Compound & System & Functional & Remark & Initial-state part of the N 1s shift (relative to the substrate's own line) [eV] \\
\hline
bare (100) face of TiN & N atom (bonded to 2 H, and to Ti of the surface) of intact adsorbed NH2, coverage 0.86 × 10¹⁴ cm⁻² & r2SCAN ΔSCF on r2SCAN+rVV10 geometries & its lab check passed, but had no case like this & -0.87 \\